Calculated properties

Ir3 Mn1 Zr4 [I4/mmm] was studied in r²SCAN, where its net moment equals 0.39 μB per atom. Hf2Rh3Al9 [C2/c] was studied in r²SCAN, where its mean Bader charge (Hf) equals 1.31 e, its mean Bader charge (Rh) equals -4.64 e and its mean Bader charge (Al) equals 1.26 e. La1 Mg4 Ni2 [Cmmm] was studied in r²SCAN, where its absorption of a small sphere in water (400 to 700 nm) equals 17 μm²/μm³ and its absorption of a small sphere in water (700 to 1350 nm) equals 4.4 μm²/μm³. Within r²SCAN, Mo1 P1 Zr1 [P-62m] is found to have an interband ε2 (0.5 eV) of 33, an interband ε2 (0.75 eV) of 29, an interband ε2 (1 eV) of 20, an interband ε2 (1.25 eV) of 16, an interband ε2 (1.5 eV) of 17 and an interband ε2 (2 eV) of 26. Within r²SCAN, As1 Au1 Sb2 [R-3m] is found to have a permittivity at 633 nm (ε1) of -39 and a permittivity at 633 nm (ε2) of 18. MgFeRh [P4/nmm] was studied in r²SCAN, where its mean Bader charge (Mg) equals 1.41 e, its mean Bader charge (Fe) equals 0.39 e and its mean Bader charge (Rh) equals -1.80 e. Ba1 Cl6 Na2 Pb1 [R3] was studied in r2SCAN shifted to the HSE06 gap + spin-orbit coupling, where its refractive index at long wavelengths equals 1.78, its electronic permittivity equals 3.17, its refractive index at 589 nm equals 1.82, its birefringence at long wavelengths equals 0.029, its birefringence at 589 nm equals 0.033 and its Abbe number equals 25. C6H6Cl2CuN4 [P21] was studied in r2SCAN+rVV10, where its mean Bader charge (Cu) equals 1.07 e, its mean Bader charge (C) equals 0.65 e, its mean Bader charge (N) equals -1.31 e, its mean Bader charge (H) equals 0.26 e and its mean Bader charge (Cl) equals -0.66 e.